Th2NSbO in P3m1; SevenNet-0 (machine-learned potential); wavenumber of the lowest-lying optical phonon at the Brillouin zone centre (negative if imaginary): 77.48 cm-1